When cubic tin(IV) oxide (Pa-3) is calculated with HSE06 (remark: doubtful: it includes the strain energy of another functional's geometry), the formation energy is -1.6 eV per atom. Measurements on SnO2 (rutile, P42/mnm) find a formation enthalpy of -138.8 kcal/mol.
We ran evGW0@r²SCAN on Mg2PbZnTe4 (Pm) (+0.5% uniaxial strain along [100]) and found that its onset of strong absorption (10 per μm) is 2.843 eV, its reflectance at 589 nm is 23.91 %, its refractive index at 589 nm is 2.913, its extinction coefficient at 589 nm is 0.000, its refractive index at 193 nm is 1.936 and its extinction coefficient at 193 nm is 2.092.
We ran LDA on AuGaTe2 (I-42d) and found that its shear modulus (Hill average) is 18.69 GPa, its Young's modulus (Hill average) is 50.89 GPa, its elastic constant C11 is 78.14 GPa, its elastic constant C12 is 55.30 GPa, its elastic constant C13 is 52.83 GPa and its elastic constant C33 is 72.71 GPa.
When Ga2TeS (P4/mmm) (at 1 GPa) is calculated with rSCAN, the density of states within about 0.2 eV of the Fermi level is 0.322 states/eV per atom and the mean Fermi velocity is 9.363 10⁵ m/s.
When Pd4Si (P4/nmm) is calculated with GAM, the density of states within about 0.2 eV of the Fermi level is 0.381 states/eV per atom.
When Pb6S5Se (C2/m) (-1.6% uniaxial strain along [100]) is calculated with SevenNet-l3i5 (machine-learned potential), the energy relative to the unstrained cell is 1.079 meV/atom and the uniaxial stress, positive in tension is -0.774 GPa.
We ran MACE-MPA-0 (machine-learned potential) on CrPd5P (P4/mmm) and found that its elastic constant C44 is 47.69 GPa, its Poisson's ratio (Hill average) is 0.333, its longitudinal speed of sound in a polycrystal is 4.721 km/s, its transverse speed of sound in a polycrystal is 2.361 km/s and its elastic Debye temperature is 318.0 K.
When Pb8S5Se3 (C2/m) (C2/m order with 46% unlike pairs) is calculated with r2SCAN, the calculated band gap is 0.7 eV.